{"formula": "Li23N8H", "sg": "Pmn21", "case": "(001) surface", "xc": "DFT-r2SCAN", "surface formation energy [J/m²]": 0.63}
{"formula": "TiAl2Ge", "sg": "P42/mmc", "case": "(112) surface", "xc": "DFT-r2SCAN", "surface formation energy [J/m²]": 1.11}
{"formula": "MnFe3N4", "sg": "P-43m, No. 215", "case": "(110) face", "xc": "DFT-r2SCAN", "surface formation energy [J/m²]": 1.62}
{"formula": "Mn6Pd7Ge5", "sg": "Imm2, No. 44", "case": "(231) face", "xc": "DFT-r2SCAN", "surface formation energy [J/m²]": 1.20}
{"formula": "Sc2C3", "sg": "I4/mmm, No. 139", "case": "(112) face", "xc": "DFT-r2SCAN", "surface formation energy [J/m²]": 1.44}
{"formula": "BeZnGe2As4", "sg": "Pc, No. 7", "case": "(230) face", "xc": "DFT-r2SCAN", "surface formation energy [J/m²]": 0.81}
{"formula": "Na2Se2", "sg": "P63/mmc", "case": "(10-11) surface", "xc": "r²SCAN+rVV10", "surface formation energy [J/m²]": 0.44}
{"formula": "Sb4As2Se3", "sg": "C2/m", "case": "(20-1) surface", "xc": "r²SCAN+rVV10", "surface formation energy [J/m²]": 0.30}
{"formula": "SrCrO3", "sg": "P4/mmm, No. 123", "case": "(103) face", "xc": "DFT-r2SCAN", "surface formation energy [J/m²]": 0.89}
{"formula": "C17H23", "sg": "P-3", "case": "(0001) surface", "xc": "r²SCAN+rVV10", "surface formation energy [J/m²]": 0.04}
{"formula": "LaNi2", "sg": "P63/mmc, No. 194", "case": "(10-12) face, spin-unpolarized", "xc": "DFT-r2SCAN", "surface formation energy [J/m²]": 1.02}
{"formula": "Fe6Ga5", "sg": "C2/m, No. 12", "case": "(10-1) face", "xc": "DFT-r2SCAN", "surface formation energy [J/m²]": 1.65}
{"formula": "Y2HfSnW2O12", "sg": "P2", "case": "(001) surface", "xc": "DFT-r2SCAN", "remark": "may be polar", "surface formation energy [J/m²]": 0.80}
{"formula": "Ca2HfO4", "sg": "Pbca, No. 61", "case": "(100) face", "xc": "DFT-r2SCAN", "surface formation energy [J/m²]": 1.09}
{"formula": "Sc7Ta8N16", "sg": "R-3m, No. 166", "case": "(10-17) face", "xc": "DFT-r2SCAN", "surface formation energy [J/m²]": 1.81}
{"formula": "Rh2PtGe3", "sg": "Pnma, No. 62", "case": "(111) face", "xc": "DFT-r2SCAN", "surface formation energy [J/m²]": 1.51}
{"formula": "La2Ir2O7", "sg": "Imma, No. 74", "case": "(121) face", "xc": "DFT-r2SCAN", "surface formation energy [J/m²]": 1.31}
{"formula": "LiMgZrAl", "sg": "F-43m, No. 216", "case": "(210) face", "xc": "DFT-r2SCAN", "surface formation energy [J/m²]": 1.22}
{"formula": "pyrochlore Y2Ge2O7", "sg": "Fd-3m, No. 227", "case": "(331) face", "xc": "DFT-r2SCAN", "remark": "may be polar", "surface formation energy [J/m²]": 1.57}
{"formula": "NaSiAsTe", "sg": "Pca21", "case": "(010) surface", "xc": "DFT-r2SCAN", "surface formation energy [J/m²]": 0.11}
{"formula": "Pt2PdSi", "sg": "Cmcm", "case": "(010) surface", "xc": "DFT-r2SCAN", "surface formation energy [J/m²]": 1.61}
{"formula": "Ru2B", "sg": "P63/mmc, No. 194", "case": "(10-10) face", "xc": "DFT-r2SCAN", "surface formation energy [J/m²]": 2.86}
{"formula": "Ni2Si", "sg": "P-3m1, No. 164", "case": "(01-11) face, spin-unpolarized", "xc": "DFT-r2SCAN", "surface formation energy [J/m²]": 1.67}
{"formula": "Pt8GaAs", "sg": "P4/m", "case": "(111) surface", "xc": "r²SCAN+rVV10", "surface formation energy [J/m²]": 1.46}